Compound; Case; Theory; Remark; Mean bond length ⟨r⟩ of the stretching bonds [Å]
alpha-cristobalite SiO2 (101) surface carrying 4.9 × 10¹⁴ single silanols/cm²; "band of the Hf-O stretch of OH bonded to Hf (mixed with the bend of OH bonded to Hf and Si; the 2nd highest in wavenumber of 3 such; one mode per cell) at the reacting site after the step O-Hf(C5H5)(OH)2* + H2O → O-Hf(OH)3* + CpH (earlier: HfCp(NMe2)3 binds at O-H and loses NMe2 as HNMe2, then H2O replaces the grafted group's NMe2 with OH, releasing HNMe2 (twice)), 1.6 nm² supercell"; PBEsol; the product may have lower forms; 1.989